First-principles data

| Formula | Symmetry | Case | Theory | Result | experimental value |
|---|---|---|---|---|---|
| Al3GaInP6Sc | P3 | - | r2SCAN+D3(BJ)-ATM | E_f -0.66 eV per atom | - |
| Sr3OS2 | P-3m1 | - | PBEsol | E_f -2.31 eV per atom | - |
| Be2Ge2P3Sb | C2 | - | optB88-vdW | mh* (harmonic average over directions) 0.204 m₀ | - |
| A15 V3Ga | Pm-3n | +1.8% shear strain between [110] and [001] | HSE06 | calculated VBM–CBM gap 0.00 eV | unstrained V3Ga (β, Cr3Si type, Pm-3n): band gap 0 eV (a metal, no gap) |